DFT results

Ga<sub>4</sub>AlP<sub>3</sub>NSb (Cm, No. 8)
functional: PET-MAD-S 1.6 (machine-learned potential)
remark: doubtful: the cell and its end members may not have kept one structure
energy of mixing from Ga4AlP4Sb and Ga4AlN4Sb in the Imm2 structure: 60.08 meV/atom